First-principles data

1. alpha-quartz silicon dioxide, copper–tin complex (Cu(i)–Sn(Si)), charge 0, spin 1/2, about C1 symmetry, nucleus: Cu with 3 O at 1.97 to 2.05 Å, part of the defect, 3.0 Å from the atom with the most spin: PBEsol on HSE06 geometries (remark: not checked against measurements; this charge is never the stable one) ⁶³Cu quadrupole coupling constant CQ -49.8 MHz
2. monoclinic HfO2 (space group P21/c), Si on Hf's site next to interstitial Cu, charge +2, spin 1/2, about C1 symmetry, nucleus: Cu with 5 O at 1.91 to 2.24 Å, 1 Si at 2.52 Å and 1 Hf at 2.74 Å, part of the defect and with the most spin: r2SCAN on HSE06 geometries (remark: not checked against measurements) ⁶³Cu quadrupole coupling constant CQ 47.0 MHz